| Crystal | Space group | Theory | Remark | Sc2GaAlN4–Sc2BAlN4 mixing energy (P3m1 endmembers as reference) [meV atom⁻¹] |
|---|---|---|---|---|
| Sc6Ga2BAl3N12 | P31m, #157 | B3LYP | doubtful: it includes the strain energy of another functional's geometry | -14.27 |